{"compound": "isolated nickel adatom on the (111) surface of copper subjected to 3% tensile biaxial strain", "method": "r²SCAN+rVV10", "remark": "not checked against measurements", "hopping diffusion barrier E_hop along the lowest-barrier direction [eV]": 0.058}
{"compound": "isolated aluminum adatom on the (111) surface of rhodium subjected to 1.5% tensile biaxial strain", "method": "r²SCAN+rVV10", "remark": "not checked against measurements; the slab's magnetism may be an artefact", "hopping diffusion barrier E_hop along the lowest-barrier direction [eV]": 0.231}